MACE-MPA-0 (machine-learned potential) gives Y2AlSi (yttrium aluminum silicide) in Amm2, no. 38 a cell volume per atom of 23.4 Å3/atom.